Calculated properties

With hybrid DFT (HSE06), we obtain for a defect pair of B on a lattice site and O on a lattice site in cubic C (No. 227) (charge 0, spin 1/2, about Cs symmetry, nucleus: C with 4 C at 1.48 to 1.54 Å, 1.48 Å from the atom with the most spin, mean of 2 alike) an isotropic ¹³C hyperfine coupling constant of -28.3 MHz, a dipolar part of the ¹³C hyperfine interaction, (A∥ − A$_{iso}$)/2 of 1.10 MHz, a Voronoi atomic spin population ρ of -0.004 electrons, a s-projected spin magnetization within the atom's PAW sphere of -0.004 electrons and a site-projected net spin of p character (PAW sphere) of -0.018 electrons.
With r2SCAN+rVV10//rev-vdW-DF2, we obtain for the decomposition of surface-bound HCHO to surface-bound HCO and H on Ir(111) with 7.8 coadsorbed Cl atoms per nm² (supercell area of 1.03 nm²) (remark: the same calculation in rev-vdW-DF2 missed its lab check on clean surfaces' barriers; the layer rearranges into a higher form than its reference, and a lower one may exist; an adsorbed state may be short-lived; the search may have missed a lower arrangement of the layer) an E$_a$ from the adsorbed reactant of 0.38 eV.
Calculations on the band of the Si-O stretch of OH bonded to Si (mixed with the wag of CH2 bonded to C and Ru; motion of the slab's own bonds; the higher in wavenumber of 2 such; one mode per cell) at the reacting site after the step O-H* + Ru(EtCp)(dmpd) → O-Ru(dmpd)* + EtCpH (dmpd = 2,4-dimethylpentadienyl) on hydroxylated α-cristobalite SiO$_2$(101) (single silanols, 4.9 OH/nm²) (1.6 nm² surface cell) with r2SCAN+rVV10 (remark: the product may have lower forms) yield a mean internuclear distance r of the bonds taking part in the stretch of 1.622 Å, an axial component of the bond's Cartesian interatomic force constant of 26.8 eV/Å² and a relative weight of the specified vibration in the band of 47 %.
With G0W0@ωB97X-D3(BJ)//ωB97X-D3(BJ), we obtain for gaseous GaMeEt (name: ethyl(methyl)gallium) (remark: not checked against measurements) a binding energy of occupied level 13 counted down from the HOMO, degenerate levels counted once of 23.9 eV and a binding energy of occupied level 14 counted down from the HOMO, degenerate levels counted once of 25.6 eV.